Q: What does transition-state theory on PBEsol give for a single Cu atom adsorbed on a pseudomorphic Ni single layer on Cu(100) (remark: not checked against measurements; the added element's arrangement is assumed; the prefactor is assumed, and may be tenfold off)?
A: The rate per path of the adatom exchange mechanism with a surface-layer atom at 25 °C is 20000 s⁻¹, the rate per path of the adatom exchange mechanism with a surface-layer atom at 100 °C is 940000 s⁻¹, the rate per path of the adatom exchange mechanism with a surface-layer atom at 250 °C is 7.5e+07 s⁻¹ and the rate per path of the adatom exchange mechanism with a surface-layer atom at 400 °C is 8.5e+08 s⁻¹.

Q: What does transition-state theory on RPBE with r2SCAN+rVV10's prefactor give for a single Cu adatom on Mo(110) covered by one pseudomorphic Ru layer (remark: not checked against measurements; the added element's arrangement is assumed; the prefactor is assumed, and may be tenfold off)?
A: The rate per path of the adatom exchange mechanism with a surface-layer atom at 25 °C is 0.00031 s⁻¹, the rate per path of the adatom exchange mechanism with a surface-layer atom at 100 °C is 0.53 s⁻¹, the rate per path of the adatom exchange mechanism with a surface-layer atom at 250 °C is 2600 s⁻¹ and the rate per path of the adatom exchange mechanism with a surface-layer atom at 400 °C is 290000 s⁻¹.

Task: estimate the transition-state theory on r2SCAN+rVV10 with RPBE's prefactor result for a single Ru adatom on Co(0001) with Mg in a quarter of its top layer (remark: not checked against measurements; the added element's arrangement is assumed; the prefactor is assumed, and may be tenfold off).
Answer: rate per path of the adatom exchange mechanism with a surface-layer atom at 25 °C 1.1e-12 s⁻¹, rate per path of the adatom exchange mechanism with a surface-layer atom at 100 °C 9.5e-08 s⁻¹, rate per path of the adatom exchange mechanism with a surface-layer atom at 250 °C 0.039 s⁻¹ and rate per path of the adatom exchange mechanism with a surface-layer atom at 400 °C 50 s⁻¹